{"formula": "Th2SbON", "sg": "I-4m2", "case": "(116)-oriented surface", "xc": "r2SCAN+rVV10", "VBM depth below vacuum [eV]": 3.46}
{"formula": "indium aluminum oxide InAlO3", "sg": "P6_3/mmc", "xc": "the learned potential PET-MAD, at its own relaxed structure and not DFT's", "volume after relaxation with a machine learning potential [Å³ per atom]": 10.87, "formation energy from a machine learning potential at its own optimized geometries [eV/atom]": -2.553, "ML-potential decomposition energy (negative if stable, all structures relaxed with the same potential) [meV per atom]": 27}